At the r2SCAN meta-GGA level, Ge<sub>4</sub>NiPt<sub>3</sub>Y<sub>2</sub> [P-4m2] shows a DOS at the Fermi level (SOC included) of 0.58 per eV per atom.